AlMe3 adsorbed on amorphous SiO2 with 4.1 F per nm² (coverage 0.69 per nm², reacted: split into AlC2H6 (on F and O) and CH3 (on Si), 1 Al-C bond opened) was studied in HSE06-D3//r2SCAN+rVV10 (remark: not checked against measurements; one small patch, and a learned potential made the glass; counts from the monomer, though the vapour can be largely dimers; the surface is metastable, as it has a lower form; other products may be lower), where its reaction energy for chemisorption from the gas, with reaction at the surface (negative = exothermic) equals -2.29 eV.

Within rev-vdW-DF2//r2SCAN+rVV10, benzaldehyde adsorbed on Si(100)-(2×1), with one OH and one H on each dimer, and every OH on the same side of the row (coverage 0.85 per nm², reacted: its O on 1 Si, 1 of its C on 1 Si, inserted into a surface bond, and in the surface 1 Si-Si bond opened) (remark: not checked against measurements; other products may be lower) is found to have a reaction energy for chemisorption from the gas, with reaction at the surface (negative = exothermic) of -1.59 eV.

Within vdW-DF2, PH3/Co(0001), clean surface (coverage 1.19 per nm², reacted: split into PH2 (on Co) and H (on Co), 1 P-H bond opened) (remark: the same calculation in r2SCAN+rVV10 missed its lab check; other products may be lower) is found to have a reaction energy for chemisorption from the gas, with reaction at the surface (negative = exothermic) of -0.91 eV.

Br2 on the 0.25 ML fcc-O (2×2) precovered Ir(111) surface (coverage 0.98 per nm², reacted: split into 2 × Br (on Ir), 1 Br-Br bond opened) was studied in vdW-DF2 (remark: not checked against measurements; other products may be lower), where its reaction energy for chemisorption from the gas, with reaction at the surface (negative = exothermic) equals -2.44 eV.